## C₉H₁₃FN₆O₃ (P1̄, #2)
r²SCAN+rVV10 results
electron effective mass: 3.30 mₑ

## rubidium potassium thallium chloride (Rb₂KTlCl₄) (P2/m, #10)
r²SCAN+rVV10 results
electron effective mass: 0.70 mₑ